Computed values

PBEsol gives Cs2NaTaTe2Se2 [C2] a m$_{e}$* of 0.82 m0.
EV93 predicts that the cadmium mercury zinc selenide Cd$_{2}$HgZn$_{3}$Se$_{6}$ [#156] (remark: doubtful) has a direction-averaged optical dielectric constant of 7.088 and a n$_{∞}$ (orientational average) of 2.662.